Simulation summary

HSE06 predicts that a complex of a N vacancy and P on the Si site in beta-trisilicon tetranitride (charge -3, spin 1/2, on the N site with 3 Si at a mean 1.74 Å, about Cs symmetry, nucleus: Si with 3 N at 1.75 to 1.77 Å and 1 P at 2.16 Å, 2.16 Å from the atom with the most spin, mean of 2 alike) (remark: its atoms moved far from the named sites; the isotropic part lacks core polarization) has a ²⁹Si isotropic hf coupling (A$_{xx}$ + A$_{yy}$ + A$_{zz}$)/3 of 4.93 MHz and an anisotropic part b of the silicon-29 hyperfine interaction (where A∥ = a + 2b) of -3.93 MHz.

DD-PBE0 on HSE06 geometries predicts that a complex of N at a substitutional site and Au at a substitutional site in elemental silicon (charge -1, spin 1/2, about Cs symmetry, nucleus: Si with 4 Si at 2.35 to 2.37 Å, 3.78 Å from the atom with the most spin, mean of 2 alike) (remark: the isotropic part lacks core polarization) has a ²⁹Si isotropic hf coupling (A$_{xx}$ + A$_{yy}$ + A$_{zz}$)/3 of -24.1 MHz and an anisotropic part b of the silicon-29 hyperfine interaction (where A∥ = a + 2b) of -3.72 MHz.

HSE06 gives interstitial Ti in 4H-SiC (P63mc) (4H polytype, charge +3, spin 1/2, about Cs symmetry, nucleus: Si with 4 C at 1.77 to 2.04 Å and 1 Ti at 2.31 Å, 2.31 Å from the atom with the most spin, mean of 2 alike) (remark: the isotropic part lacks core polarization) a ²⁹Si isotropic hf coupling (A$_{xx}$ + A$_{yy}$ + A$_{zz}$)/3 of 9.96 MHz and an anisotropic part b of the silicon-29 hyperfine interaction (where A∥ = a + 2b) of -1.22 MHz.

DD-PBE0 on HSE06 geometries predicts that Y on the Si site in α-quartz silicon dioxide (charge 0, spin 1/2, about C1 symmetry, nucleus: Si with 4 O at 1.60 to 1.61 Å, 3.53 Å from the atom with the most spin) (remark: the isotropic part lacks core polarization) has a ²⁹Si isotropic hf coupling (A$_{xx}$ + A$_{yy}$ + A$_{zz}$)/3 of 1.51 MHz and an anisotropic part b of the silicon-29 hyperfine interaction (where A∥ = a + 2b) of -0.40 MHz.